Simulation summary

We ran PBEsol on UAsTe (space group P4/nmm) (+3% biaxial strain in the (001) plane) and found that its strain normal to the (001) plane is -3.737 %.
We ran PBEsol on CrGaF6 (space group R-3) and found that its elastic constant C44 is 66.96 GPa, its largest spin moment on one atom is 2.795 μB, its magnetocrystalline anisotropy (positive for an easy axis) is -0.003 meV/atom, its magnetocrystalline anisotropy per volume (positive for an easy axis) is -0.034 MJ/m³, its orbital moment of the most magnetic element is -0.040 μB and its Poisson's ratio (Hill average) is 0.095.